crystal  case  theory  remark  result
the reaction Si2H6* → 2 SiH3* on Si-terminated tetragonal MoSi2(112)  -  harmonic transition-state theory on RPBE//rev-vdW-DF2  DFT didn't follow the whole path; the reactant is unbound in this method, so this means little  log10 of the forward rate constant in s⁻¹ at 200 °C 4.2; log10 of the forward rate constant in s⁻¹ at 300 °C 5.6; log10 of the forward rate constant in s⁻¹ at 400 °C 6.5
the reaction Mo(acac)3* + O* → Mo(CH3C(O)CC(CH3)O)(acac)2* + OH* on Mo(110)  acac: acetylacetonate  harmonic transition-state theory on r2SCAN+rVV10//rev-vdW-DF2  the same calculation in rev-vdW-DF2 missed its lab check on barriers; the barrier may be too low, as DFT didn't follow the whole path  common logarithm of the rate constant of the forward reaction in s⁻¹ per site, at 200 °C and unit coverages -5.5; common logarithm of the rate constant of the forward reaction in s⁻¹ per site, at 300 °C and unit coverages -2.3; common logarithm of the rate constant of the forward reaction in s⁻¹ per site, at 400 °C and unit coverages -0.1; log10 of the reverse rate constant in s⁻¹ at 300 °C, per site at unit coverages 5.8
elementary step cyclo[CH$_2$CH$_2$CH$_2$CHCH$_2$CH$_2$CHCH]* → 1,5-COD* + H* over Rh(211)  cod: 1,5-cyclooctadiene  harmonic transition-state theory on optB88-vdW//rev-vdW-DF2  the same calculation in rev-vdW-DF2 missed its lab check on barriers  log10 of the forward rate constant in s⁻¹ at 200 °C 11.3; log10 of the forward rate constant in s⁻¹ at 300 °C 11.7; log10 of the forward rate constant in s⁻¹ at 400 °C 12.0; log10 of the reverse rate constant in s⁻¹ at 300 °C, per site at unit coverages 6.0
formation of cyclo[C(CCH$_2$)CHCH(O)CHCH]* and H* from cyclo[C(CCH$_3$)CHCH(O)CHCH]* on the Ru(10-11) facet  -  harmonic transition-state theory on optB88-vdW//rev-vdW-DF2  the same calculation in rev-vdW-DF2 missed its lab check on barriers  log10 of the forward rate constant in s⁻¹ at 200 °C 9.1; log10 of the forward rate constant in s⁻¹ at 300 °C 9.7; log10 of the forward rate constant in s⁻¹ at 400 °C 10.1; log10 of the reverse rate constant in s⁻¹ at 300 °C, per site at unit coverages 7.1
dissociation step *CCHCH$_2$CCCHC → *CHCCCH$_2$CHC + *C on the (111) facet of Ir  -  harmonic transition-state theory on optB88-vdW//rev-vdW-DF2  the same calculation in rev-vdW-DF2 missed its lab check on barriers  log10 of the forward rate constant in s⁻¹ at 200 °C -1.4; log10 of the forward rate constant in s⁻¹ at 300 °C 1.1; log10 of the forward rate constant in s⁻¹ at 400 °C 3.0; log10 of the reverse rate constant in s⁻¹ at 300 °C, per site at unit coverages 1.7
CH$_2$CH_ads → CH$_2$C_ads + H_ads on aluminum-terminated Al$_3$Ti(110)  -  harmonic transition-state theory on rev-vdW-DF2  this method missed its lab check on barriers  log10 of the forward rate constant in s⁻¹ at 200 °C 9.8; log10 of the forward rate constant in s⁻¹ at 300 °C 10.4; log10 of the forward rate constant in s⁻¹ at 400 °C 10.9; log10 of the reverse rate constant in s⁻¹ at 300 °C, per site at unit coverages 9.7
MoO$_2$Br$_2$_ads → MoOBr$_2$_ads + O_ads on silicon-terminated Mo$_3$Si(110)  -  harmonic transition-state theory on optB88-vdW//rev-vdW-DF2  the same calculation in rev-vdW-DF2 missed its lab check on barriers; it probably has a faster way to split  log10 of the forward rate constant in s⁻¹ at 200 °C 5.4; log10 of the forward rate constant in s⁻¹ at 300 °C 6.8; log10 of the forward rate constant in s⁻¹ at 400 °C 7.8; log10 of the reverse rate constant in s⁻¹ at 300 °C, per site at unit coverages 6.9; log10 of the reaction probability per gas-surface collision at 300 °C 0.0
SiClI$_2$* -> SiClI* + I* on IrSi(011) with Si termination, in the b < a < c setting  -  harmonic transition-state theory on rev-vdW-DF2  this method missed its lab check on barriers  log10 of the forward rate constant in s⁻¹ at 200 °C 12.4; log10 of the forward rate constant in s⁻¹ at 300 °C 12.5; log10 of the forward rate constant in s⁻¹ at 400 °C 12.5; log10 of the reverse rate constant in s⁻¹ at 300 °C, per site at unit coverages 6.2